clinoenstatite-type magnesium metagermanate by PBEsol => minimum interatomic distance 1.714 angstrom
fcc platinum, (1 1 1) surface, t_film = 15.9 Å by PBEsol => DOS near E_F (about ±0.2 eV) 1.876 states/eV per atom